Computed values

When TaWV<sub>2</sub>S<sub>8</sub> (tantalum tungsten vanadium sulfide) in P-6m2 is calculated with r2SCAN+D3(BJ), the mean density of states in a window of roughly ±0.4 eV centred on E<sub>F</sub> is 0.263 states/eV per atom, the spin polarisation near the Fermi level is -24.86 % and the maximum local spin moment is 1.086 μ_B.
We ran r2SCAN+D3(BJ)-ATM on corundum-type vanadium trioxide and found that its mean density of states in a window of roughly ±0.4 eV centred on E<sub>F</sub> is 0.471 states/eV per atom, its spin polarisation near the Fermi level is 99.20 % and its maximum local spin moment is 1.659 μ_B. In the lab, V2O3 (R-3c) shows an ordered moment of 1.2 μB (for V).
We ran rVV10 on a neutral Sn-site vacancy (V<sub>Sn</sub>) in HfSnS<sub>2</sub>Te<sub>2</sub> in P-3m1 (24-atom cell) and found that its mean density of states in a window of roughly ±0.4 eV centred on E<sub>F</sub> is 0.284 states/eV per atom.
When the Np-Pd-Al compound NpPd<sub>5</sub>Al<sub>2</sub> in Fmmm is calculated with DFT (LDA), the mean density of states in a window of roughly ±0.4 eV centred on E<sub>F</sub> is 1.198 states/eV per atom and the maximum local spin moment is 3.246 μ_B.
We ran BEEF-vdW on a substitutional Fe impurity at the Ni site (Fe<sub>Ni</sub>) in half-Heusler ZrNiBi (1 in 8) and found that its mean density of states in a window of roughly ±0.4 eV centred on E<sub>F</sub> is 0.645 states/eV per atom.
We ran r2SCAN+D3(BJ) on a neutral B interstitial defect (B<sub>i</sub>) in Pt-Ag compound Pt<sub>8</sub>Ag in I4/mmm (27-atom cell) and found that its mean density of states in a window of roughly ±0.4 eV centred on E<sub>F</sub> is 0.985 states/eV per atom.
When a substitutional O impurity at the N site (O<sub>N</sub>) in MgY<sub>2</sub>AlN (magnesium yttrium aluminum nitride) in P4/mmm (1 in 8) is calculated with v2-sregTM, the mean density of states in a window of roughly ±0.4 eV centred on E<sub>F</sub> is 0.266 states/eV per atom.
We ran rev-vdW-DF2 on Pb substituting for Al (11-fold site) in delta-Pd2Al3 in P-3m1 (1 in 27) and found that its mean density of states in a window of roughly ±0.4 eV centred on E<sub>F</sub> is 0.240 states/eV per atom.
When Pt4Ag5 in I4/mmm is calculated with hybrid DFT (HSE06), the mean density of states in a window of roughly ±0.4 eV centred on E<sub>F</sub> is 0.398 states/eV per atom.
When PrY<sub>3</sub>Cu<sub>8</sub>P<sub>8</sub> (praseodymium yttrium copper phosphide) in I4mm is calculated with DFT-PBEsol, the mean density of states in a window of roughly ±0.4 eV centred on E<sub>F</sub> is 0.514 states/eV per atom, the spin polarisation near the Fermi level is 52.66 %, the maximum local spin moment is 1.997 μ_B and the enthalpy of mixing ΔH<sub>mix</sub> from the P4/nmm end members YCu<sub>2</sub>P<sub>2</sub> and PrCu<sub>2</sub>P<sub>2</sub> is -0.727 meV/atom.
When the Ti-Rh compound TiRh<sub>3</sub> in Pm-3m is calculated with DFT-PBEsol, the mean density of states in a window of roughly ±0.4 eV centred on E<sub>F</sub> is 0.890 states/eV per atom.
When a substitutional Al impurity at the Hf site (Al<sub>Hf</sub>) (8-fold site) in Hf<sub>5</sub>Si<sub>3</sub> (hafnium silicide) in P6<sub>3</sub>/mcm (1 in 20) is calculated with SOGGA, the mean density of states in a window of roughly ±0.4 eV centred on E<sub>F</sub> is 0.514 states/eV per atom.
When Ba3Mg4La in P4/mmm is calculated with hybrid DFT (HSE06), the mean density of states in a window of roughly ±0.4 eV centred on E<sub>F</sub> is 0.797 states/eV per atom.
We ran hybrid DFT (HSE06) on Sb substituting for Bi (next to 4 Bi and 4 La) in LaGaBi2 in P6/mmm (1 in 24) and found that its mean density of states in a window of roughly ±0.4 eV centred on E<sub>F</sub> is 0.231 states/eV per atom.
When a substitutional As impurity at the Ge site (As<sub>Ge</sub>) in Mn<sub>2</sub>Ge (manganese germanide) in P6<sub>3</sub>/mmc (25% As) is calculated with TM, the mean density of states in a window of roughly ±0.4 eV centred on E<sub>F</sub> is 0.797 states/eV per atom, the spin polarisation near the Fermi level is -14.62 %, the net spin magnetisation per cell is 15.73 μ_B and the maximum local spin moment is 2.421 μ_B.
When A15 Cr<sub>3</sub>Ge is calculated with hybrid DFT (HSE06), the mean density of states in a window of roughly ±0.4 eV centred on E<sub>F</sub> is 0.514 states/eV per atom.
When neutral antisite S on the Se sublattice (S<sub>Se</sub>) (site 1 of 4) in Hf<sub>2</sub>TiS<sub>2</sub>Se<sub>4</sub> in P3m1 (36-atom cell) is calculated with rev-vdW-DF2, the mean density of states in a window of roughly ±0.4 eV centred on E<sub>F</sub> is 0.201 states/eV per atom.
We ran hybrid DFT (HSE06) on Ca<sub>2</sub>Pt<sub>3</sub>Sb (calcium platinum antimonide) in R-3m and found that its mean density of states in a window of roughly ±0.4 eV centred on E<sub>F</sub> is 0.351 states/eV per atom.
We ran DFT-PBEsol on NaCl-type neptunium phosphide and found that its mean density of states in a window of roughly ±0.4 eV centred on E<sub>F</sub> is 2.951 states/eV per atom, its spin polarisation near the Fermi level is 84.71 % and its maximum local spin moment is 3.128 μ_B. In the lab, it shows an ordered moment of 2.3 μB (NaCl type, for Np, larger of two moments in 3+3- structure).
When a neutral O interstitial defect (O<sub>i</sub>) in Nb-Mo compound NbMo<sub>6</sub> in R-3 (35-atom cell) is calculated with DFT (r2SCAN), the mean density of states in a window of roughly ±0.4 eV centred on E<sub>F</sub> is 0.571 states/eV per atom.
When NiB<sub>4</sub> (nickel boride) in R-3m is calculated with DFT-PBEsol, the mean density of states in a window of roughly ±0.4 eV centred on E<sub>F</sub> is 0.182 states/eV per atom.
We ran hybrid DFT (HSE06) on a substitutional Se impurity at the Cu site (Se<sub>Cu</sub>) in La<sub>2</sub>Cu<sub>2</sub>O<sub>5</sub> (lanthanum copper oxide) in Pbam (1 in 8) (remark: doubtful: the cell isn't fully relaxed) and found that its mean density of states in a window of roughly ±0.4 eV centred on E<sub>F</sub> is 0.146 states/eV per atom.
We ran DFT (LDA) on Ga substituting for Zn in BaLaAu2Zn2 in P-3m1 (12.5% Ga) and found that its mean density of states in a window of roughly ±0.4 eV centred on E<sub>F</sub> is 0.727 states/eV per atom.
We ran PBEsol+SOC on WC-type tungsten mononitride and found that its mean density of states in a window of roughly ±0.4 eV centred on E<sub>F</sub> is 0.529 states/eV per atom.